First-principles data

Formula & Space group & Case & Functional & d(Al–As) of the most stretched bond at tensile strain ε = 12.5% [Å] & d(Al–As) of the most stretched bond at tensile strain ε = 15% [Å] & d(Al–As) of the most stretched bond at tensile strain ε = 17.5% [Å] & d(Al–As) of the most stretched bond at tensile strain ε = 20% [Å] & d(Al–As) of the most stretched bond at tensile strain ε = 22.5% [Å] & d(Al–As) of the most stretched bond at tensile strain ε = 25% [Å] \\
\hline
AlAs & F-43m & in tension along [110], other stresses relaxed & r2SCAN & 2.575 & 2.602 & 2.630 & 2.659 & 2.688 & 2.717 \\